Task: estimate the r²SCAN result for Y3LuO6 [C2] (300 K).
Answer: frequency below which heat is carried in 100 nm grains (50%) 67 cm-1 and frequency below which heat is carried in 100 nm grains (90%) 150 cm-1

Q: What does r2SCAN+U give for CaMo2O4 [Pmmn] (at 300 K)?
A: The frequency below which heat is carried in 100 nm grains (50%) is 90 cm-1 and the frequency below which heat is carried in 100 nm grains (90%) is 191 cm-1.